DFT results

r2SCAN predicts that LiNbCoGa [F-43m] has a volume of 12.7 Å³/atom.
r2SCAN predicts that Mg2AuZn3 [Fmmm] has a permittivity at 633 nm (ε1) of -9.8 and a permittivity at 633 nm (ε2) of 18.
r2SCAN predicts that MoCo10B3 [Fm-3m] has a states at the Fermi level per eV per atom of its element (Mo 4d) of 0.31, a states at the Fermi level per eV per atom of its element (Co 3d) of 0.63 and a states at the Fermi level per eV per atom of its element (B 2p) of 0.080.
r2SCAN+rVV10 predicts that Cs4NpS4 [I-42m] has a mean Bader basin volume (Cs) of 40.1 Å³, a mean Bader basin volume (Np) of 21.6 Å³ and a mean Bader basin volume (S) of 41.9 Å³.
r2SCAN predicts that LaCu4Al6 [P-6m2] has a states at the Fermi level per eV per atom of its element (La 5d) of 0.36, a states at the Fermi level per eV per atom of its element (La 4f) of 0.14, a states at the Fermi level per eV per atom of its element (Cu 3d) of 0.064 and a states at the Fermi level per eV per atom of its element (Al 3p) of 0.20.
r2SCAN shifted to the HSE06 gap gives ZnBe3Se4 [P-43m] an onset of direct absorption at 10 per μm of 4.88 eV, a direct absorption at 589 nm of 0.00 per μm and an efficiency of an ideal solar cell 0.5 μm thick by direct absorption of 0.2 %.
r2SCAN+rVV10 predicts that C22H28MnN4O6 [P-1] has an electron mass (along a) of 0.99 m_e and an electron mass (at 7° from the normal to the ac plane) of 38 m_e.
r2SCAN+rVV10 gives Sn2SiS4 [P21/c] an electron density of states mass of 1.3 m_e, an effective density of conduction states at 300 K of 3.5e+19 per cm³, a distance to the next conduction band of 0.13 eV, a hole mass of 1.9 m_e, a hole density of states mass of 3.2 m_e and an effective density of valence states at 300 K of 1.5e+20 per cm³.